Calculated properties

surface reaction MoBr4(ads) + SiCl3(ads) → MoBr3(ads) + SiBrCl3(ads) on Si-terminated tetragonal MoSi2(112) by optB88-vdW//rev-vdW-DF2 (remark: this method puts whole depositions too far uphill) -> energy change of the surface reaction, each species adsorbed on its own -0.36 eV
fragmentation of adsorbed CH3C(CH)NCCH2 into CH3CCH and CH2CN adspecies on Si-terminated CoSi2(111) by rev-vdW-DF2 (remark: not checked against measurements) -> energy change of the surface reaction, each species adsorbed on its own 0.23 eV
bare TiN(100), reaction Ru(tmm)(CO)3 → Ru(tmm)(CO)2* + CO* (Ru(tmm)(CO)3 = tricarbonyl(trimethylenemethane)ruthenium) at a full inhibitor layer of butanal (bound by butanal → C4H7O* + ½ H2; 5.6 per nm²), 1.78 nm² cell by r2SCAN+rVV10 (remark: not checked against measurements; the inhibitors move aside, over an unknown barrier) -> adsorbed-product state energy with respect to the isolated reactants 1.06 eV
step in which adsorbed CH2NCH and adsorbed O react to give adsorbed CH2NC and adsorbed OH on Cu(111) by RPBE//rev-vdW-DF2 (remark: not checked against measurements) -> energy change of the surface reaction, each species adsorbed on its own -0.67 eV
dissociation of Al(CH3CH(CH2)CH3)Br2* into AlBr2* and CH3CH(CH2)CH3* on Al-terminated γ-TiAl(110) by optB88-vdW//rev-vdW-DF2 (remark: this method puts whole depositions too far uphill) -> energy change of the surface reaction, each species adsorbed on its own 0.29 eV
reaction NH3* + I* → NH2* + HI* on Ru/Si-terminated CsCl-type RuSi(110) by rev-vdW-DF2 (remark: not checked against measurements) -> energy change of the surface reaction, each species adsorbed on its own 1.73 eV
SiHCl3* → SiHCl2* + Cl* step on the Ni-terminated δ-Ni2Si(100) slab (axes b < a < c) by optB88-vdW//rev-vdW-DF2 (remark: not checked against measurements) -> energy change of the surface reaction, each species adsorbed on its own -0.53 eV
surface reaction CCHCH2CCCH2CH2CO_ads → CCHCHCCCH2CH2CO_ads + H_ads on single-crystal Ir(211) by RPBE//rev-vdW-DF2 (remark: not checked against measurements) -> energy change of the surface reaction, each species adsorbed on its own -0.63 eV
surface reaction AlH(CH3)2Cl_ads → Al(CH3)2Cl_ads + H_ads on IrAl(110), Al/Ir termination by optB88-vdW//rev-vdW-DF2 (remark: this method puts whole depositions too far uphill; a bond is so stretched that an adsorbate may be little more than its pieces) -> energy change of the surface reaction, each species adsorbed on its own -0.10 eV
OH- and NH-terminated β-Si3N4(0001) (6.0 OH/nm², 6.0 NH/nm²), reaction OH* + EtOH → OEt* + H2O (EtOH = ethanol), 1.50 nm² cell by r2SCAN+rVV10 (remark: not checked against measurements; the slab has a lower form) -> adsorbed-product state energy with respect to the isolated reactants -0.63 eV, reaction energy between isolated reactants and isolated products -0.08 eV, desorption energy E_des of the gas-phase product 0.55 eV
loss of one N atom from adsorbed CH2N to the surface, forming CH2* and N*, on Si-terminated WSi2(112) in the tetragonal phase by r2SCAN+rVV10//rev-vdW-DF2 (remark: not checked against measurements; the surface itself rearranges) -> energy change of the surface reaction, each species adsorbed on its own -0.52 eV
amorphous Ta2O5 film surface with an areal OH density of 4.7/nm², reaction C4H12NSi* + H2O → C4H13NOSi + H* at a full inhibitor layer of bis(dimethylamino)dimethylsilane (bound by SiMe2(NMe2)2 + H* → SiC4H12N* + C2H7N; 3.1 per nm²), 1.27 nm² cell by ωB97M-V//r2SCAN+rVV10 (remark: r2SCAN+rVV10 missed its lab check on layers' densities and losses; one patch of a glass that a learned potential made; the slab has a lower form) -> adsorbed-product state energy with respect to the isolated reactants -0.30 eV, reaction energy between isolated reactants and isolated products 0.79 eV, desorption energy E_des of the gas-phase product 1.09 eV
reaction NiCp2* + H* → Ni(Cp)* + CpH* on Si-terminated NiSi2(111) by optB88-vdW//rev-vdW-DF2 (remark: this method puts whole depositions too far uphill) -> energy change of the surface reaction, each species adsorbed on its own -2.19 eV
bare W(110) slab, reaction [C2H5O]* + HfCp2Me2 → Me* + [C2H5O]Hf(C5H5)2Me (HfCp2Me2 = bis(cyclopentadienyl)dimethylhafnium) at a full inhibitor layer of ethanol (bound by EtOH → C2H5O* + ½ H2; 6.7 per nm²), 1.48 nm² cell by optB88-vdW//r2SCAN+rVV10 (remark: not checked against measurements; the separated products may be too high) -> reaction energy between isolated reactants and isolated products 0.51 eV
reaction Ru(cyclo[CH2CHCHCHCHCH])(cymene)* → Ru(cymene)* + cyclo[CH2CHCHCHCHCH]* on Ru(10-15), cymene: p-cymene by r2SCAN+rVV10//rev-vdW-DF2 (remark: this method puts whole depositions too far uphill) -> energy change of the surface reaction, each species adsorbed on its own -0.73 eV
the reaction CHC(O)CHC* → CCHCO* + CH* on Mo(110) by optB88-vdW//rev-vdW-DF2 (remark: not checked against measurements) -> energy change of the surface reaction, each species adsorbed on its own -0.55 eV